crystal	system	functional	remark	dTS(Mo–O) of the bond formed in the reaction [angstrom]	dTS(Mo–C) of the bond cleaved in the reaction [angstrom]	lower bound on the imaginary frequency of the transition state [cm-1]
amorphous SiO₂ with 4.1×10¹⁴ OH/cm²	reaction Mo(cht)(CO)3 → Mo(cht)(CO)2* + CO (Mo(cht)(CO)3 = tricarbonyl(cycloheptatriene)molybdenum), 1.45 nm² surface unit cell	r²SCAN+rVV10	one patch of a glass that a learned potential made; the slab has a lower form	2.64	3.02	69